PtPd7Re (Imm2) was studied in r2SCAN, where its DOS near EF (about ±0.2 eV) equals 0.993 states/eV per atom.
Within PBEsol, Y5C (R-3m) (+2.4% uniaxial strain along [1-100]) is found to have a DOS near EF (about ±0.2 eV) of 1.105 states/eV per atom, a strain energy of 4.017 meV/atom and an axial stress under uniaxial loading (tensile positive) of 2.103 GPa.
Within r2SCAN, CuAu2Pd5 (I4/mmm) is found to have a DOS near EF (about ±0.2 eV) of 0.878 states/eV per atom.
GaInCr8 (P4/m) was studied in MS-B86bl, where its DOS near EF (about ±0.2 eV) equals 0.108 states/eV per atom and its largest local spin magnetic moment μ_spin equals 1.955 Bohr magnetons.
MgCd2Sn2O5 (Cm) (on the lattice of MgCd2Zn2O5) was studied in LDA, where its DOS near EF (about ±0.2 eV) equals 0.109 states/eV per atom.
Within PBEsol, Pd2LaSb (Fm-3m) is found to have a DOS near EF (about ±0.2 eV) of 0.368 states/eV per atom and a mean Fermi speed of 5.318 10⁵ m/s.
InBa5 (P4/mmm) (+1% axial strain in the [100] direction) was studied in PBEsol, where its DOS near EF (about ±0.2 eV) equals 1.514 states/eV per atom, its strain energy equals 0.339 meV/atom and its axial stress under uniaxial loading (tensile positive) equals 0.212 GPa.
Within WC, IrGe (P63/mmc) is found to have a DOS near EF (about ±0.2 eV) of 0.363 states/eV per atom and a mean Fermi speed of 8.206 10⁵ m/s.
Within PBEsol, Lu (P63/mmc) (-1.5% uniaxial strain along [11-20]) is found to have a DOS near EF (about ±0.2 eV) of 1.653 states/eV per atom, a mean Fermi speed of 2.995 10⁵ m/s, a strain energy of 1.796 meV/atom and an axial stress under uniaxial loading (tensile positive) of -1.361 GPa.
Cu4N (Pm-3m) (at the lattice parameters of Co4N) was studied in LDA, where its DOS near EF (about ±0.2 eV) equals 0.259 states/eV per atom.
Within MS-PBEl, IrCoRhV (Pmmm) is found to have a DOS near EF (about ±0.2 eV) of 0.487 states/eV per atom and a mean Fermi speed of 4.573 10⁵ m/s.
Within PBEsol, W4Mn5 (P-3m1) is found to have a DOS near EF (about ±0.2 eV) of 1.112 states/eV per atom, an electron spin polarization in an energy window around EF of -1.96 % and a largest local spin magnetic moment μ_spin of 1.043 Bohr magnetons.